Simulation summary

Calculations on La2NI3 (space group No. 12) with r2SCAN+rVV10 shifted to the HSE06 gap yield a refractive index at 589 nm (along b) of 2.36, a refractive index at 589 nm (at 26° from a) of 2.37 and a refractive index at 589 nm (at 57° from c) of 2.44.
With r2SCAN shifted to the HSE06 gap, we obtain for PdHgF4 (space group No. 14) a refractive index at 589 nm (at 6° from a) of 1.87, a refractive index at 589 nm (nearly perpendicular to the ab plane) of 1.93 and a refractive index at 589 nm (along b) of 1.97.
With r2SCAN+rVV10 shifted to the HSE06 gap, we obtain for C7H10O6 (space group No. 4) a refractive index at 589 nm (perpendicular to the ab plane) of 1.55, a refractive index at 589 nm (along b) of 1.60 and a refractive index at 589 nm (along a) of 1.66.
Calculations on NpK2RbS4 (space group No. 10) with r2SCAN+rVV10 shifted to the HSE06 gap yield a refractive index at 589 nm (at 52° from a) of 2.27, a refractive index at 589 nm (at 31° from c) of 2.88 and a refractive index at 589 nm (along b) of 4.70.